First-principles data

crystal; symmetry; theory; calculated direct band gap [eV]
YAlTe2Cl2; P2/c; HSE06; 3.13
Ge2As2Te5; P-3m1; HSE06; 0.53